Within DFT-r2SCAN, cleavage fracture on a (111) plane decorated with C_Si substitutional defects in cobalt disilicide (CoSi₂) (Fm3̄m, cubic) (fluorite-type structure, 2.05 C per nm² or 1 per 4 primitive cells of the plane, neutral cell, cut between atomic planes 1.53 Å apart, with Si outermost on both sides, with C on the relaxed surface after cleaving) (remark: r2SCAN probably overstates the clean faces' magnetism) is found to have a vacuum work function (of the face with C) of 5.16 eV.